## 4H-silicon carbide, Ti–Cl complex (Ti_Si–Cl_C), 4H polytype, charge 0, spin 1/2, on the quasi-cubic site of C and the quasi-cubic site of Si, about Cs symmetry, nucleus: Cl with 2 Si at 2.22 to 2.24 Å and 1 Ti at 2.41 Å, part of the defect, 2.41 Å from the atom with the most spin
r2SCAN on HSE06 geometries results
remark: the ground state is unsure; the isotropic part lacks core polarization; in a test radical the isotropic part was over 25% off the all-electron value
isotropic hyperfine parameter A_iso of chlorine-35: -4.64 MHz
³⁵Cl dipolar hyperfine constant T (A∥ = a_iso + 2T): -0.39 MHz

## β-gallium oxide, Cl–Ca complex (Cl_O–Ca_Ga), charge +2, spin 1, on the Ga site with 4 O at a mean 1.84 Å and the O site with 3 Ga at a mean 1.91 Å, about C1 symmetry, nucleus: Cl with 2 Ga at 2.36 Å and 1 Ca at 2.60 Å, part of the defect, 3.13 Å from the atom with the most spin
hybrid DFT (HSE06) results
remark: the isotropic part lacks core polarization; in a test radical the isotropic part was over 25% off the all-electron value
isotropic hyperfine parameter A_iso of chlorine-35: 0.16 MHz
³⁵Cl dipolar hyperfine constant T (A∥ = a_iso + 2T): 0.76 MHz